DFT results

- (01-12) surface of α-AlF3 at its pentacoordinate site, top Al atom (originally bonded to 5 F) carrying 3 dmae (the surface has 3 F fewer; dmae = 2-dimethylaminoethoxide), 1.92 nm² cell: r2SCAN+rVV10 (remark: a state may be metastable; crowded by its periodic images) atomic charge of Al from Bader analysis 2.62 e, total net charge on the ligands (Bader) -2.38 e, outward relaxation of the Al atom 0.26 angstrom, minimum Al-surface bond length 1.75 angstrom, remaining back-bond count of the Al atom to the surface 2
- fluorine-passivated α-Al2O3(0001) with 10.2 fluorine atoms per nm², top Al atom (originally bonded to 3 F and 3 O) carrying 1 SCH3 (the surface has 1 F fewer), in a rebuilt form of the surface, 1.37 nm² cell: r2SCAN+rVV10 (remark: the surface has many rebuilt forms, and lower ones may exist) atomic charge of Al from Bader analysis 2.58 e, total net charge on the ligands (Bader) -0.71 e, outward relaxation of the Al atom 0.05 angstrom, minimum Al-surface bond length 1.75 angstrom, remaining back-bond count of the Al atom to the surface 5